DFT results

Within transition-state theory on rev-vdW-DF2//r2SCAN+rVV10 (no better than guessing on published processes), the initial uptake of tetrakis(dimethylamido)hafnium with no inhibitor on bare tetragonal W2N(001), of the β-Mo2N type versus amorphous HfO2 with 6.7 OH per nm² (precursor gas at 10 Pa) (remark: this method missed its lab check on sticking probabilities; first steps on ideal surfaces, not a film's selectivity; one patch of a glass that a learned potential made; the slab has a lower form; this approach missed its lab check on selectivity; uptake on W2N(001) may be too high) is found to have a log10 of the uptake rate ratio, W2N(001) versus HfO2, 150 °C of 0.0, a log10 of the uptake rate ratio, W2N(001) versus HfO2, 250 °C of 0.0 and a log10 of the uptake rate ratio, W2N(001) versus HfO2, 350 °C of 0.2.